DFT results

Task: estimate the rev-vdW-DF2 result for Al(acac)(CH₃)₂* on Mo(111) (acac: acetylacetonate).
Answer: max. Al-C bond length (adsorbate) 2.17 Å